PBEsol ΔSCF on r²SCAN+rVV10 geometries run on F-capped Si(111) with F bonded 1:1 to the top-layer Si atoms, surface Si atom (bonded to 4 Si; 2.4 Å below the surface's top heavy atom; one of 9 alike) (remark: an idealized termination) finished: vacuum-referenced Si 2p3/2 core-level binding energy calibrated against one experimental peak = 105.79 eV, Si 2p3/2 relative binding energy (substrate line set to zero) = -0.27 eV